DFT results

r2SCAN+rVV10 gives USnSe3 (space group P21/m) a μ_0M_s of 0.17 T.
r2SCAN+rVV10 gives La2As (space group I4/mmm) a μ_0M_s of 0.10 T and a spin polarization ratio at the Fermi level of -4 %.
r2SCAN meta-GGA predicts that EuAl2AmO6 (space group Imm2) has a μ_0M_s of 1.34 T and a spin polarization ratio at the Fermi level of 100 %.
r2SCAN+rVV10 gives Ba8Au3Zn (space group R-3m) a μ_0M_s of 0.012 T and a spin polarization ratio at the Fermi level of 1 %.
r2SCAN+rVV10 predicts that C10H12CuN2O8S2 (space group P21/c) has a μ_0M_s of 0.034 T.
r2SCAN meta-GGA gives Ti3Co (space group Pnma) a μ_0M_s of 0.067 T and a spin polarization ratio at the Fermi level of 8 %.
r2SCAN meta-GGA predicts that NiPd9Sn2 (space group P4/mmm) has a μ_0M_s of 0.13 T and a spin polarization ratio at the Fermi level of -29 %.
r2SCAN meta-GGA predicts that Cu3SnO4 (space group Cm) has a μ_0M_s of 0.12 T and a spin polarization ratio at the Fermi level of -95 %.